DFT results

compound; space group; case; theory; remark; density of states within about 0.2 eV of the Fermi level [states/eV per atom]
NbW₂S₃Se₃; Cm; sheet, 2 ML; PBE+D3(BJ); -; 0.408
NbWMo (010) surface; Fmm2; 11.4 Å thick film; DFT-PBEsol; -; 0.831
LiAg₂Cd (110) surface; P4/mmm; 9.1 Å thick film; DFT-PBEsol; -; 0.388
ordered Hf₀.₅Ti₀.₅MoC₂ (010) surface; C2/m; 4.7 Å thick film; DFT-PBE; -; 0.404
hcp Cd; P63/mmc; (0001) surface, 15.9 Å film; DFT-PBE; doubtful: the k-mesh, or the interpolation on it, may be too coarse; 0.324
NbO (niobium monoxide); Pm3̄m; (110)-oriented surface, 13.8 Å thick film; DFT-PBEsol; -; 0.567
NiAl2; Immm; (001) surface, 8.0 Å film; DFT-PBE; -; 0.577
Mg₃Li₂Au (101̄0) surface; P3̄m1; 16.1 Å thick film; DFT-PBE; -; 0.382